According to r2SCAN+rVV10, CsNaSe (P4/nmm) has a formation enthalpy of -1.34 eV/atom.